First-principles data

Task: estimate the PBEsol result for Fe2 Gd2 Mn1 [Immm, orthorhombic] (pressure: 5 GPa).
Answer: magnetic moment 2.64 μB/atom

Q: What does LDA give for Au2 Cr1 O2 [P-3m1, trigonal] ((0001) in-plane biaxial strain of +1%) (remark: doubtful: the k-mesh, or the interpolation on it, may be too coarse)?
A: The magnetic moment is 0.54 μB/atom.

Task: estimate the Hartree-Fock result for Cs2 F6 Mo1 Na1 [Fm-3m, cubic].
Answer: magnetic moment 0.30 μB/atom

Task: estimate the rev-vdW-DF2+U result for Gd1 H1 S1 [P63/mmc, hexagonal].
Answer: magnetic moment 2.33 μB/atom

Task: estimate the PBEsol result for YCoC [P42/mmc].
Answer: magnetic moment 0.11 μB/atom

Task: estimate the LDA result for TiRuNiAl [F-43m] (on the lattice of TiRuRhAl).
Answer: magnetic moment 0.00 μB/atom

Q: What does rVV10 give for VPt2S6 [C2/m]?
A: The magnetic moment is 0.11 μB/atom.

Q: What does r2SCAN give for Au3Co2NiO6 [C2/m] (remark: not the ground state)?
A: The magnetic moment is 0.10 μB/atom.

Q: What does HSE06 give for Ag1 Cu1 Ti1 [I4mm, tetragonal]?
A: The magnetic moment is 0.21 μB/atom.

Task: estimate the PBEsol result for Fe5 Ni1 [P4/mmm, tetragonal] (-1.5% uniaxial strain parallel to [001]) (remark: not the ground state).
Answer: magnetic moment 2.02 μB/atom

Task: estimate the HSE06 result for Mo1 Te4 V1 [P-6m2, hexagonal] (-4.5% uniaxial strain parallel to [1-100]).
Answer: magnetic moment 0.17 μB/atom

Q: What does HSE06+D3(BJ) give for ordered CuBr1.5Cl0.5 [Pm, monoclinic] (in the unit cell of Ag2Br3Cl)?
A: The magnetic moment is 0.33 μB/atom.

Q: What does r2SCAN give for VS2 (vanadium disulfide) [R-3m, rhombohedral] (in the unit cell of NbS2)?
A: The magnetic moment is 0.33 μB/atom.

As measured, unstrained Pt3 V1 (Cu3Au type, Pm-3m) has a saturation moment per atom of 0.0253 μB (atomically ordered).
Q: What does r²SCAN+SOC give for Pt3 V1 [Pm-3m, cubic] (-3% uniaxial strain parallel to [001])?
A: The magnetic moment is 0.34 μB/atom.

Q: What does r2SCAN give for CoO (cobalt(II) oxide) [R3m, rhombohedral]?
A: The magnetic moment is 0.00 μB/atom.

Q: What does MVS give for Mo1 S2 Te2 Zr1 [P-6m2, hexagonal]?
A: The magnetic moment is 0.00 μB/atom.